[r²SCAN+rVV10] Ba2RhP (Amm2): reflectance trough wavelength = 570 nm, reflectance at the dip = 40 %
[DFT (r2SCAN)] Bi6WO12 (R-3, No. 148): C15 = -6.2 GPa